Simulation summary

Task: estimate the r²SCAN result for CaPb(CO3)2 (P21/c).
Answer: net magnetic moment μ 0.00 μB per atom

Q: What does PET-MAD, harmonic, on a structure that the potential relaxed and DFT didn't give for rhombohedral BaNiAlSi2 (R-3m, No. 166)?
A: The frequency of the softest zone-centre optic mode with a machine-learning interatomic potential (negative when imaginary) is 68 1/cm, the MLIP highest zone-center phonon frequency without the non-analytical correction is 435 1/cm, the phonon ω_min over cell-doubling q (ML potential, < 0 if imaginary) is 36 1/cm, the most negative phonon frequency (MLIP, 0 if no imaginary modes) is 0 1/cm, the highest phonon frequency from a machine-learned interatomic potential is 435 1/cm and the MLIP-predicted mean phonon wavenumber is 222 1/cm.

Task: estimate the r²SCAN result for orthorhombic PbTiO3 (lead titanate) (Pcca, No. 54).
Answer: shear modulus G 20 GPa and Young's modulus 52 GPa
Experimentally, PbTiO3 (P4mm) has a Young's modulus of 81 GPa (298 K).

Task: estimate the r²SCAN+U result for CuAlCrO4 (Imma).
Answer: computed smallest direct gap 0.83 eV

Q: What does HSE give for CuFeO2 (I-42d)?
A: The average altermagnetic spin splitting (HSE06) is 0.032 eV.

Q: What does r²SCAN give for orthorhombic Cu2Be2O5 (P2221, No. 17)?
A: The formation energy per atom is -1.55 eV atom⁻¹.

Q: What does r²SCAN give for rhombohedral ordered Sc0.75Al0.25N (R-3m, No. 166)?
A: The net magnetic moment μ is 0.00 μB per atom.

Q: What does r²SCAN+rVV10 give for tetragonal HfO2 (hafnium oxide) (P42/nmc, No. 137)?
A: The mass per unit volume is 10.60 g/cc and the E_coh is 7.95 eV atom⁻¹.
In experiments on HfO2 (phase not stated), the cohesive energy is 7.815 eV per atom (heats of formation). In experiments on HfO2 (tetragonal, P42/nmc), the density is 10.01 g/cm³ (high-temperature phase).

Q: What does HSE give for tetragonal MnGeO4 (I41md, No. 109)?
A: The computed smallest direct gap is 2.86 eV, the computed band gap with SOC is 2.51 eV, the mass per unit volume is 5.76 g/cc and the energy relative to competing phases is 4 meV atom⁻¹.

Task: estimate the r²SCAN result for AlF3 (P41212).
Answer: net magnetic moment μ 0.00 μB per atom

Task: estimate the r²SCAN result for orthorhombic YSi2N3 (Ima2, No. 46).
Answer: net magnetic moment μ 0.00 μB per atom

Q: What does the RPA on the volume (on r²SCAN's orbitals) give for Mg5Te4S (I-4)?
A: The V0 (RPA) is 30.81 Å³ per atom.